DFT results

| formula | case | theory | remark | transition level above valence band of amorphous In2O3 (+1/0) [eV] |
|---|---|---|---|---|
| O vacancy near the amorphous HfO$_2$/amorphous In$_2$O$_3$ interface | z = 1.0 Å into amorphous HfO$_2$, with z = 0 at interface 1 | TASK | one site in one model; one charge is only metastable; the same calculation in HSE06 missed its lab check | 2.04 |